Formula; Symmetry; Method; Density of states within about 0.2 eV of the Fermi energy [states/eV per atom]
Mg7In; P-6m2; SCAN; 0.397
Pd3PtSn4; Pm; HSE12s+SOC; 0.228